tetragonal CsLiWS4 (I-4, No. 82) / r²SCAN+rVV10 / magnetic moment per atom: 0.00 μB per atom
orthorhombic CaLa3Bi2 (Immm, No. 71) / r2SCAN / magnetic moment per atom: 0.19 μB per atom
Th2Mn2Ge2C (P42/nmc) / r2SCAN / magnetic moment per atom: 0.00 μB per atom
tetragonal CaNi2Ge2 (I4/mmm, No. 139) / r²SCAN+rVV10 / magnetic moment per atom: 0.00 μB per atom
Ag2AuAsS4 (Pmn21) / r²SCAN+rVV10 / magnetic moment per atom: 0.00 μB per atom
Rb2MnCr2Te5 (P3m1) / r²SCAN+rVV10 (remark: the magnetic order is undecided) / magnetic moment per atom: 1.10 μB per atom
monoclinic AuSeBr (P2_1/m, No. 11) / HSE06+D3 / magnetic moment per atom: 0.00 μB per atom
NpNi2Si2 (I4/mmm) / PBE / magnetic moment per atom: 0.00 μB per atom